Simulation summary

[r2SCAN+rVV10] dolomite-type MgSn(BO3)2, (10-14) surface: surface energy = 1.25 J/m2